Simulation summary

CrO6Ti2 (I41md, #109)
functional: r²SCAN+U
remark: the magnetic order is undecided
maximum local magnetic moment: 1.95 μB
magnetic polarization J: 0.25 T
magnitude of the spin polarization at the Fermi level: 100 %

Ge2SnZr (Pmm2, #25)
functional: r2SCAN
formation energy per atom: -0.36 eV atom⁻¹